ZrNbO₄ (P-4m2), (001) biaxial strain, ε = +1.5% by r²SCAN (remark: doubtful) => elastic strain energy 8.701 meV per atom
Ge3Si3N8 (Imm2), -1.5% uniaxial strain along [100] by PET-OMat-S (machine-learned potential) => elastic strain energy 3.325 meV per atom, stress along the uniaxial loading direction (positive for tension) -7.718 GPa
MgZnSi₂N₄ (Pc), +5.4% [010]/[001] shear strain by GGA-PBE => elastic strain energy 10.81 meV per atom, shear stress τ 5.987 GPa
InGa₂P₃ (Cm), +0.75% axial strain in the [100] direction by GFN1-xTB (tight binding) => elastic strain energy 0.381 meV per atom, stress along the uniaxial loading direction (positive for tension) 0.695 GPa
Ge₂Si₃ (R3m), (0001) biaxial strain, ε = -1.2% by MACE-MPA-0 (machine-learned potential) => elastic strain energy 3.597 meV per atom, mean in-plane normal stress in the tension-positive convention -2.279 GPa
PdPtNi₂O₄ (C2/m), (100) biaxial strain, ε = +2.4% by MACE-MPA-0 (machine-learned potential) => elastic strain energy 7.649 meV per atom, mean in-plane normal stress in the tension-positive convention 4.434 GPa
ZrSnSe₄, sheet, biaxial in-plane strain ε = +6% by PET-OMat-S+D3(BJ) (machine-learned potential) => elastic strain energy 57.17 meV per atom, mean in-plane 2D stress (positive = tensile) 3.155 N/m
CuGaW₂O₈ (P2), -1.2% axial strain in the [001] direction by r²SCAN => elastic strain energy 1.108 meV per atom, stress along the uniaxial loading direction (positive for tension) -2.769 GPa
In₃ScO₆ (R3), (0001) biaxial strain, ε = -1% by GGA-PBE => elastic strain energy 2.619 meV per atom, mean in-plane normal stress in the tension-positive convention -3.047 GPa
GaAl3N4 (P-43m), -3% biaxial strain in the (001) plane by GGA-PBEsol => elastic strain energy 17.82 meV per atom, mean in-plane normal stress in the tension-positive convention -9.200 GPa
La₂Co₃ (Cmce), (001) biaxial strain, ε = +1% by MACE-MPA-0 (machine-learned potential) => elastic strain energy 0.779 meV per atom, mean in-plane normal stress in the tension-positive convention 0.647 GPa
rutile GeO2 (P42/mnm), +0.5% biaxial strain in the (001) plane by AM05 => elastic strain energy 0.510 meV per atom, mean in-plane normal stress in the tension-positive convention 1.675 GPa
fresnoite (Ba₂TiSi₂O₈), (001) biaxial strain, ε = +3% by rigid-ion Morse (force field) => elastic strain energy 17.95 meV per atom, mean in-plane normal stress in the tension-positive convention 6.289 GPa
LaIr₂Si₂ (P4/nmm), +2% strain along [001], no Poisson relaxation by GGA-PBE => elastic strain energy 5.028 meV per atom, stress along the uniaxial loading direction (positive for tension) 4.604 GPa
MgZnO₂ (P3m1), (0001) biaxial strain, ε = -2.25% by WC => elastic strain energy 8.530 meV per atom, mean in-plane normal stress in the tension-positive convention -4.778 GPa
SiGe₂N₄ (P2₁/m), (001) biaxial strain, ε = +0.5% by GGA-PBEsol => elastic strain energy 0.549 meV per atom, mean in-plane normal stress in the tension-positive convention 1.886 GPa
Ti₂CoCu (P4/mmm), (100) biaxial strain, ε = +2% by SevenNet-0 (machine-learned potential) => elastic strain energy -0.380 meV per atom, mean in-plane normal stress in the tension-positive convention -0.436 GPa
BiSb₃Se₄Te₂, sheet, biaxial in-plane strain ε = +1.6% by PET-MAD-S 1.6 (machine-learned potential) => elastic strain energy 3.353 meV per atom, mean in-plane 2D stress (positive = tensile) 1.071 N/m
Co₂Ni₂SiGe (Pm), +1.5% axial strain in the [001] direction by PET-OMat-S (machine-learned potential) => elastic strain energy 1.584 meV per atom, stress along the uniaxial loading direction (positive for tension) 2.890 GPa
In₅GaN₆ (Cm), +1.6% axial strain in the [001] direction by LDA => elastic strain energy 1.599 meV per atom, stress along the uniaxial loading direction (positive for tension) 2.476 GPa
Ru₂HgSi (P4/mmm), -2.4% axial strain in the [110] direction by PET-MAD-S 1.6 (machine-learned potential) => elastic strain energy 4.687 meV per atom, stress along the uniaxial loading direction (positive for tension) -4.367 GPa
Ag3Cu3Bi2 (Pmm2), -1.5% biaxial strain in the (001) plane by PET-MAD-S 1.6 (machine-learned potential) => elastic strain energy 1.804 meV per atom, mean in-plane normal stress in the tension-positive convention -1.036 GPa
Ni₂AsBr (P-4m2), +3.6% strain along [100], no Poisson relaxation by MACE-MPA-0 (machine-learned potential) => elastic strain energy 5.102 meV per atom, stress along the uniaxial loading direction (positive for tension) 2.321 GPa
MgGeN₂ (P3m1), (0001) biaxial strain, ε = -0.8% by GGA-PBEsol => elastic strain energy 1.643 meV per atom, mean in-plane normal stress in the tension-positive convention -2.624 GPa
Li6SiMoO8 (Pm), -1.5% biaxial strain in the (001) plane by PET-OMAD-S (machine-learned potential) => elastic strain energy 1.855 meV per atom, mean in-plane normal stress in the tension-positive convention -1.903 GPa
MnP-type NiSi, (001) biaxial strain, ε = +1.2% by SevenNet-l3i5 (machine-learned potential) => elastic strain energy 2.190 meV per atom, mean in-plane normal stress in the tension-positive convention 2.347 GPa
rock-salt PbTe (Fm-3m), -2% axial strain in the [001] direction by revPBE => elastic strain energy 4.671 meV per atom, stress along the uniaxial loading direction (positive for tension) -2.154 GPa
RuCo₃Si₄ (R3), (0001) biaxial strain, ε = +2% by MACE-MPA-0 (machine-learned potential) => elastic strain energy 10.96 meV per atom, mean in-plane normal stress in the tension-positive convention 7.427 GPa
monoclinic LaTaO4 (P21/c), -1.5% uniaxial strain along [100] by PET-OMat-S (machine-learned potential) => elastic strain energy 1.292 meV per atom, stress along the uniaxial loading direction (positive for tension) -2.086 GPa
H2CdO2 (P-3m1), +1% biaxial strain in the (0001) plane, other dimensions held by r2SCAN+D3(BJ) => elastic strain energy 0.727 meV per atom, mean in-plane normal stress in the tension-positive convention 1.750 GPa
Ta2Si3C5 (P3m1), +1.5% uniaxial strain along [0001], other dimensions held by MACE-MPA-0 (machine-learned potential) => elastic strain energy 3.030 meV per atom, stress along the uniaxial loading direction (positive for tension) 5.404 GPa
RuMnO4 (Pmmm), -3% biaxial strain in the (001) plane, other dimensions held by SevenNet-l3i5 (machine-learned potential) => elastic strain energy 36.07 meV per atom, mean in-plane normal stress in the tension-positive convention -20.98 GPa